crystal & symmetry & functional & result & experimental value \\
\hline
cubic As₄O₆ & - & DFT (r2SCAN) & theoretical density 3.72 g cm⁻³; energy relative to competing phases -114 meV atom⁻¹; E_coh 4.11 eV atom⁻¹ & density 3.865 g/cm³ (arsenolite, X-ray density), cohesive energy 4.1007 eV per atom (arsenolite, 0 K) \\
CsAlS2 & C2/c & DFT (r2SCAN) & theoretical density 2.97 g cm⁻³; energy relative to competing phases -79 meV atom⁻¹; E_coh 4.10 eV atom⁻¹ & - \\
RbNa₂P & Pmmn, orthorhombic & r2SCAN+rVV10 & theoretical density 2.30 g cm⁻³; energy relative to competing phases 13 meV atom⁻¹; E_coh 2.07 eV atom⁻¹ & - \\
Mg₂TaN₃ & Cmc2₁, orthorhombic & DFT (r2SCAN) & theoretical density 5.70 g cm⁻³; energy relative to competing phases 53 meV atom⁻¹; E_coh 5.56 eV atom⁻¹ & - \\
Ti₃TlBi₅ & P6/mmm, hexagonal & r2SCAN+rVV10 & theoretical density 9.10 g cm⁻³; energy relative to competing phases 32 meV atom⁻¹; E_coh 3.49 eV atom⁻¹; DOS(E_F) 0.59 per eV per atom & - \\
tetragonal Mg₂TiO₄ & - & DFT (r2SCAN) & theoretical density 3.55 g cm⁻³; energy relative to competing phases 5 meV atom⁻¹; E_coh 5.94 eV atom⁻¹ & density 3.52 g/cm³ (tetragonal) \\
NaAlP & P3̄m1, trigonal & DFT (r2SCAN) & theoretical density 1.81 g cm⁻³; energy relative to competing phases 131 meV atom⁻¹; E_coh 3.16 eV atom⁻¹; DOS(E_F) 0.06 per eV per atom & - \\
C3H9O3NS & P212121 & r2SCAN+D4 & theoretical density 1.63 g cm⁻³; energy relative to competing phases 129 meV atom⁻¹ & - \\
C4N4S3 & P21/m & r2SCAN+rVV10 & theoretical density 2.10 g cm⁻³; energy relative to competing phases 312 meV atom⁻¹; E_coh 5.09 eV atom⁻¹ & - \\
Mn₂ZnGa & I4/mmm, tetragonal & DFT (r2SCAN) & theoretical density 7.17 g cm⁻³; energy relative to competing phases 16 meV atom⁻¹; E_coh 2.86 eV atom⁻¹; DOS(E_F) 0.50 per eV per atom & - \\
Ge₂Te₃ & C2, monoclinic & DFT (r2SCAN) & theoretical density 4.88 g cm⁻³; energy relative to competing phases 4 meV atom⁻¹; E_coh 2.97 eV atom⁻¹ & - \\
SrMnN₂ & Pbca, orthorhombic & DFT (r2SCAN) & theoretical density 4.94 g cm⁻³; energy relative to competing phases 129 meV atom⁻¹; E_coh 4.36 eV atom⁻¹; DOS(E_F) 0.13 per eV per atom & - \\
La₄Ir₆O₁₉ & I23, cubic & DFT (r2SCAN) & theoretical density 8.98 g cm⁻³; energy relative to competing phases 19 meV atom⁻¹; E_coh 5.78 eV atom⁻¹ & - \\
Ba₃Ta₄O₁₂ & P6̄m2, hexagonal & DFT (r2SCAN) & theoretical density 7.63 g cm⁻³; energy relative to competing phases 120 meV atom⁻¹; E_coh 6.90 eV atom⁻¹ & - \\
LiInO₂ & I4₁/amd, tetragonal & DFT (r2SCAN) & theoretical density 5.86 g cm⁻³; energy relative to competing phases -42 meV atom⁻¹; E_coh 4.36 eV atom⁻¹ & - \\
CuInSiTe₄ & I4̄, tetragonal & r2SCAN+rVV10 & theoretical density 5.67 g cm⁻³; energy relative to competing phases 18 meV atom⁻¹; E_coh 3.31 eV atom⁻¹ & - \\
BaAl₂As₂O₇ & R32, rhombohedral & DFT (r2SCAN) & theoretical density 3.83 g cm⁻³; energy relative to competing phases -14 meV atom⁻¹; E_coh 5.45 eV atom⁻¹ & - \\
SiTe & Cmc2₁, orthorhombic & r2SCAN+rVV10 & theoretical density 4.51 g cm⁻³; energy relative to competing phases 58 meV atom⁻¹; E_coh 3.68 eV atom⁻¹ & - \\
Cr3AlC2 & P63/mmc & DFT (r2SCAN) & theoretical density 5.26 g cm⁻³; energy relative to competing phases 34 meV atom⁻¹; E_coh 4.94 eV atom⁻¹; DOS(E_F) 0.59 per eV per atom & - \\
CrNb₃S₆ & P6₃22, hexagonal & r2SCAN+rVV10 & theoretical density 4.98 g cm⁻³; energy relative to competing phases -40 meV atom⁻¹; E_coh 5.59 eV atom⁻¹; DOS(E_F) 0.12 per eV per atom & - \\
X2-Lu2SiO5 & C2/c & DFT (r2SCAN) & theoretical density 7.42 g cm⁻³; energy relative to competing phases -10 meV atom⁻¹; E_coh 7.06 eV atom⁻¹ & density 7.4 g/cm³ (298 K, Ce-activated) \\
NaTa₃N₅ & Cmcm, orthorhombic & DFT (r2SCAN) & theoretical density 9.98 g cm⁻³; energy relative to competing phases 42 meV atom⁻¹; E_coh 6.60 eV atom⁻¹; DOS(E_F) 0.26 per eV per atom & - \\
Na2MnO3 & C2/m & r2SCAN+U & theoretical density 4.00 g cm⁻³; energy relative to competing phases -68 meV atom⁻¹ & - \\
SrAl2S4 & Cccm & DFT (r2SCAN) & theoretical density 2.70 g cm⁻³; energy relative to competing phases 9 meV atom⁻¹; E_coh 4.66 eV atom⁻¹ & - \\